the reaction cyclo[C(CHC)CHCHCHCH]* → CHCHCHC(CH)CHC* on Ru(0001) precovered with 2.0 CN per nm², 1.02 nm² cell | r²SCAN+rVV10//rev-vdW-DF2 (remark: the same calculation in rev-vdW-DF2 missed its lab check on clean surfaces' barriers) | E<sub>TS</sub> − E<sub>IS</sub>, with the adsorbed reactant as initial state: 1.04 eV | reverse activation barrier from the adsorbed product: 0.63 eV | ΔΔE_TS (covered − clean, each vs. gas phase): 0.03 eV
surface dissociation step AlHBr<sub>2</sub>* + * → AlHBr* + Br* on Al/Sc-terminated Al<sub>3</sub>Sc(111) | rev-vdW-DF2 (remark: this method missed its lab check; the saddle has no imaginary mode on a rigid slab; the saddle is mainly another motion than the bond's breaking) | E<sub>TS</sub> − E<sub>IS</sub>, with the adsorbed reactant as initial state: 0.08 eV | E<sub>TS</sub> − E(gas-phase reactant): -1.84 eV
reaction Al(CH3)2Cl* → Al(CH3)2* + Cl* on Al-terminated θ-CuAl2(001) precovered with 15.7 Al per nm², slab cell with a surface area of 1.46 nm² | RPBE//rev-vdW-DF2 (remark: the surface itself rearranges) | E<sub>TS</sub> − E<sub>IS</sub>, with the adsorbed reactant as initial state: 0.05 eV | activation barrier for the back reaction starting from separately adsorbed products: 0.19 eV | E<sub>TS</sub> − E(gas-phase reactant): -0.27 eV | ΔΔE_TS (covered − clean, each vs. gas phase): -0.07 eV
decomposition of surface-bound CH<sub>2</sub>CHCH<sub>2</sub> to surface-bound CH<sub>2</sub>CCH<sub>2</sub> and hydrogen adatom on Mo(321) | rev-vdW-DF2 (remark: this method missed its lab check) | E<sub>TS</sub> − E<sub>IS</sub>, with the adsorbed reactant as initial state: 0.88 eV
elementary step CO<sub>2</sub>* → CO* + O* on Si-terminated MoSi<sub>2</sub>(112) (tetragonal phase) at an initial O* coverage of 12.1 nm⁻², slab cell with a surface area of 1.24 nm² | r²SCAN+rVV10//rev-vdW-DF2 (remark: the same calculation in rev-vdW-DF2 missed its lab check on clean surfaces' barriers; the surface itself rearranges; the layer has a lower arrangement that the search missed; the barrier may be too high, as the path starts above the reactants' lowest state; the layer rearranges into a higher form than its reference, and a lower one may exist; may include a further rebuilding of the surface) | E<sub>TS</sub> − E<sub>IS</sub>, with the adsorbed reactant as initial state: 0.97 eV
decomposition of surface-bound CHNH<sub>2</sub> to surface-bound CNH<sub>2</sub> and hydrogen adatom on Cu(111) | optB88-vdW//rev-vdW-DF2 (remark: the same calculation in rev-vdW-DF2 missed its lab check) | E<sub>TS</sub> − E<sub>IS</sub>, with the adsorbed reactant as initial state: 0.90 eV
the reaction Ni(tmeda)Cl* → Ni(tmeda)* + Cl* on Ni-terminated δ-Ni2Si(100) (axes b < a < c), tmeda: tetramethylethylenediamine | optB88-vdW//rev-vdW-DF2 (remark: the same calculation in rev-vdW-DF2 missed its lab check; the top lies below the separated reactants or products) | E<sub>TS</sub> − E<sub>IS</sub>, with the adsorbed reactant as initial state: -0.05 eV
elementary step TiHF<sub>3</sub>* → TiF<sub>3</sub>* + H* on the Al-terminated (110) surface of γ-TiAl | rev-vdW-DF2 (remark: this method missed its lab check; the saddle is mainly another motion than the bond's breaking) | E<sub>TS</sub> − E<sub>IS</sub>, with the adsorbed reactant as initial state: 0.49 eV
the reaction OH* → H* + O* on Al-terminated Al3Ta(110) | r²SCAN+rVV10//rev-vdW-DF2 (remark: the same calculation in rev-vdW-DF2 missed its lab check) | E<sub>TS</sub> − E<sub>IS</sub>, with the adsorbed reactant as initial state: 1.01 eV
reaction SiIN(CH3)2* → SiN(CH3)2* + I* on Si-terminated ZrSi2(021) (axes c < a < b) | rev-vdW-DF2 (remark: this method missed its lab check) | E<sub>TS</sub> − E<sub>IS</sub>, with the adsorbed reactant as initial state: 0.15 eV
the reaction CCCCC* → CCC* + C2* on Si-terminated tetragonal WSi2(112) | optB88-vdW//rev-vdW-DF2 (remark: the same calculation in rev-vdW-DF2 missed its lab check; the surface itself rearranges) | E<sub>TS</sub> − E<sub>IS</sub>, with the adsorbed reactant as initial state: 1.94 eV
surface dissociation step CH<sub>3</sub>C(CH<sub>2</sub>)NCCH* + * → CH<sub>3</sub>C(CH)NCCH* + H* on Co/Si-terminated CoSi(100) | RPBE//rev-vdW-DF2 | E<sub>TS</sub> − E<sub>IS</sub>, with the adsorbed reactant as initial state: 0.63 eV
the reaction CH2CH* → CH2C* + H* on Ni/Si-terminated NiSi(111) | RPBE//rev-vdW-DF2 | E<sub>TS</sub> − E<sub>IS</sub>, with the adsorbed reactant as initial state: 2.05 eV
SiBr<sub>3</sub>I* dissociation into SiBr<sub>3</sub>* and I* on the Si-terminated C49-TiSi<sub>2</sub>(021) surface (a < c < b) | optB88-vdW//rev-vdW-DF2 (remark: the same calculation in rev-vdW-DF2 missed its lab check) | E<sub>TS</sub> − E<sub>IS</sub>, with the adsorbed reactant as initial state: 0.01 eV | E<sub>TS</sub> − E(gas-phase reactant): -0.69 eV
reaction SiOCH3* → CH3O* + Si* on Si-terminated HfSi(210) (axes b < c < a) | optB88-vdW//rev-vdW-DF2 (remark: the same calculation in rev-vdW-DF2 missed its lab check) | E<sub>TS</sub> − E<sub>IS</sub>, with the adsorbed reactant as initial state: 0.42 eV
reaction TiBr* → Ti* + Br* on Si-terminated TiSi(210) (axes b < c < a) | rev-vdW-DF2 (remark: this method missed its lab check) | E<sub>TS</sub> − E<sub>IS</sub>, with the adsorbed reactant as initial state: 1.07 eV